{"formula": "alpha-AgGaO2", "sg": "R-3m", "case": "Zr substituting for Ga, 1 in 7", "xc": "PBEsol", "substitution energy [eV]": -2.73}
{"formula": "VWRhPt", "sg": "Pmmm", "case": "Cu substituting for Pt, 1 in 8", "xc": "r2SCAN", "substitution energy [eV]": 1.59}
{"formula": "CaHgI2", "sg": "R-3m", "case": "(11-20) surface, 11.0 Å film", "xc": "WC", "ionization energy [eV]": 4.13}
{"formula": "CsCl-type AlY", "case": "(110) facet, 7.6 Å film", "xc": "HSEsol", "work function [eV]": 3.78}